Task: estimate the r²SCAN+rVV10 result for C5H9N3 (P2_1/c, #14).
Answer: C46 2.6 GPa

Q: What does DFT (r2SCAN) give for YPd2CuAl4 (R-3m, #166)?
A: The average volume per atom is 16.7 A^3/atom.

Q: What does DFT (r2SCAN) give for CeRuB2 (Pnma, #62)?
A: The K0 is 190 GPa.

Task: estimate the r²SCAN+rVV10 shifted to the HSE06 gap result for C16H11BrO (Pc, #7).
Answer: refractive index in the long-wavelength limit 1.95, ion-clamped dielectric constant 3.80, index of refraction at 589 nm 2.10, birefringence Δn at long wavelengths 0.111, refractive-index anisotropy at 589 nm 0.189 and Abbe number 6.1

Task: estimate the DFT (r2SCAN) result for LaPd4In8 (I4/mmm, #139).
Answer: formation energy per atom -0.54 eV per atom

Task: estimate the r²SCAN+rVV10 shifted to the HSE06 gap result for Al2Po3 (Imm2, #44).
Answer: refractive index in the long-wavelength limit 3.10, ion-clamped dielectric constant 9.61, index of refraction at 589 nm 3.54, birefringence Δn at long wavelengths 0.039, refractive-index anisotropy at 589 nm 0.486 and threshold energy for direct absorption of 1 per micrometer 1.18 eV

Task: estimate the DFT (r2SCAN) result for La6CoRh2Pt (R3, #146) (remark: metallic, and in good metals electrons carry most of the heat).
Answer: B/G ratio 3.10, P-wave velocity VP 2.97 km/s, transverse wave speed cT 1.41 km/s, mean sound speed 1.59 km/s, Debye characteristic temperature 153 K and minimum lattice thermal conductivity κ_min 0.34 W m-1 K-1

Task: estimate the DFT (r2SCAN) result for the 193Ir Mössbauer spectrum of Mo5NiIr4 (P4/mmm).
Answer: ⟨δ⟩ relative to Ir metal 1.03 mm/s